Simulation summary

Formula, Symmetry, Functional, Remark, Result, experiment
Cs4NaPbNS3, "Cmcm, orthorhombic", r2SCAN meta-GGA, -, mass per unit volume 4.22 g/cc; E_compound − E_competing phases 306 meV atom⁻¹; cohesive energy of the solid 2.76 eV/atom; DOS at the Fermi level 0.28 per eV per atom, -
Cs2NiFeO4, "C2, monoclinic", r²SCAN+U, -, ΔH_f -1.5 eV/atom, -
Ti10FeSb5, I422, r2SCAN meta-GGA, -, mass per unit volume 6.62 g/cc; E_compound − E_competing phases -6 meV atom⁻¹; cohesive energy of the solid 4.54 eV/atom; DOS at the Fermi level 0.74 per eV per atom, -
Mn2Co3Si(0 1 0) surface, "Cmmm, orthorhombic", r2SCAN meta-GGA, -, workfunction 4.7 eV, -
BaCr2SnS5, "P-1, triclinic", r2SCAN meta-GGA, the magnetic order is undecided, maximum local magnetic moment 2.80 μ_B; saturation magnetization 0.16 T; E(lowest non-FM order) − E(FM) -2 meV per magnetic atom, -
AcRhO3, "Pnma, orthorhombic", r2SCAN meta-GGA, -, ΔH_f -2.4 eV/atom, -
In3WO6, "R3, rhombohedral", r²SCAN+U, the magnetic order is undecided, maximum local magnetic moment 1.53 μ_B; saturation magnetization 0.00 T; absolute value of the spin polarization at E_F 0.00 %; E(lowest non-FM order) − E(FM) -26 meV per magnetic atom, -
Ba2Ag2WTe5, P1, r2SCAN meta-GGA, -, mass per unit volume 6.58 g/cc; E_compound − E_competing phases 47 meV atom⁻¹; cohesive energy of the solid 3.79 eV/atom; DOS at the Fermi level 0.08 per eV per atom, -
AgAsSe3, "C2, monoclinic", r²SCAN+rVV10, -, calculated band gap 0.9 eV, -
Fe24BP11, "P-62m, hexagonal", r2SCAN meta-GGA, -, modulus of rigidity 106 GPa; E-modulus 273 GPa, -
chernovite (YAsO4), -, "an optimally tuned hybrid (PBE-based, with a spin-orbit correction)", -, calculated E_g^dir − E_g (optimally tuned hybrid) 0.00 eV, -
NbV2O6, "P1, triclinic", spin-polarised G0W0 from HSE06, -, E(lowest unoccupied d) − E_CBM (G₀W₀/HSE06) 0.00 eV, -
LiCuO2, "P21/c, monoclinic", r²SCAN+U, -, V/N 9 Å3/atom, -
TaRu3, "Pm-3m, cubic", "PBEsol+DMFT at 600 K with a fixed double counting, paramagnetic", -, gap in the paramagnetic DMFT spectral function 0.0 eV; DMFT mass enhancement 1/Z 1.17; Sommerfeld constant per formula unit calculated within DMFT 11.4 mJ/(mol K²); maximum DMFT instantaneous local moment √⟨m_z²⟩ 1.54 μ_B; largest long-lived local moment of the paramagnet along a single axis from dynamical mean-field theory 0.16 μ_B, -
MoCrRh6, P-6m2, r²SCAN+rVV10, -, net magnetic moment μ 0.0 μ_B/atom, -
NbO2, "P-1, triclinic", r²SCANh, -, ΔH_f -2.7 eV/atom, NbO2 (I41/a): formation enthalpy = -795 kJ/mol (298 K)